Calculated properties

Formula & Symmetry & System & Method & Remark & Result \\
\hline
HfCoGa$_{5}$ & P4/mmm, no. 123 & +1% biaxial strain parallel to (001), zero out-of-plane strain & optB88-vdW & - & density of states within about 0.2 eV of the Fermi level 0.399 states/eV per atom; energy relative to the unstrained cell 2.381 meV/atom; mean in-plane stress, positive in tension 2.156 GPa \\
Zr$_{3}$GeO$_{8}$ & P2/m, no. 10 & with the lattice vectors of Sn$_{3}$GeO$_{8}$ & PBE & - & mean distance to the nearest neighbour 2.004 Å; mean distance from the Zr site to its 6 nearest neighbours 2.085 Å \\
MgHgZn$_{3}$S$_{5}$ & R3m, no. 160 & - & PET-MAD-S 1.6 (machine-learned potential) & - & formation energy -1.0 eV per atom \\
tetragonal BaPbO$_{3}$ & - & - & AM05 & doubtful: it includes the strain energy of another functional's geometry & energy relative to the Imma structure 2.35 meV/atom \\
KH & Fm-3m & - & MACE-MPA-0 (machine-learned potential) & without LO-TO splitting & highest zone-center phonon frequency 483 cm⁻¹ \\
ordered NaCl$_{0.5}$Br$_{0.5}$ & R$\bar{3}$m, no. 166 & +2% biaxial strain parallel to (10$\bar{1}$0), zero out-of-plane strain & PBE+SOC & - & calculated band gap 3.9 eV \\
Cr$_{3}$Mn$_{3}$Ag$_{4}$O$_{12}$ & F222, no. 22 & - & PBE+U & - & largest spin moment on one atom 4.400 μB \\
Pb$_{2}$ZrTiO$_{6}$ & P4/mmm, no. 123 & - & PBEsol & doubtful & mean electron effective mass 0.75 electron masses \\
Ca$_{2}$FeH$_{6}$ & Fm$\bar{3}$m, no. 225 & - & PBEsol & - & lowest optical phonon at the zone centre (negative if imaginary) 214.5 cm⁻¹ \\
ordered Sc$_{0.75}$In$_{0.25}$N & Cmmm, no. 65 & +2.4% (001) biaxial strain & PBE & - & mean electron effective mass 0.30 electron masses \\
GaAl$_{5}$PSb$_{4}$As & Pm, no. 6 & +1.5% (100) biaxial strain & PBE & - & longest distance from Al to its first shell of neighbours 2.741 Å; strain normal to the (100) plane -0.916 % \\
VPtSi & F$\bar{4}$3m, no. 216 & with the lattice vectors of VCoSi & WC & - & density of states within about 0.2 eV of the Fermi level 0.831 states/eV per atom; mean Fermi velocity 2.476 10⁵ m/s; spin polarisation near the Fermi level 19.42 %; largest spin moment on one atom 0.536 μB \\
NaYAsBr & P4/mmm, no. 123 & -3% (001) biaxial strain & PBEsol & - & strain normal to the (001) plane 1.035 % \\
LiGaCl4 & C2/m & +1.5% uniaxial strain along [010] & HSE06@PBE & - & calculated smallest direct gap 4.530 eV \\
SnZnO$_{2}$ & P4mm, no. 99 & - & RPBE & - & mean electron effective mass 0.45 electron masses \\
Sc$_{3}$CoC$_{4}$ & Immm, no. 71 & +2% (001) biaxial strain & PET-MAD-S 1.6 (machine-learned potential) & - & energy relative to the unstrained cell 9.237 meV/atom; mean in-plane stress, positive in tension 6.534 GPa \\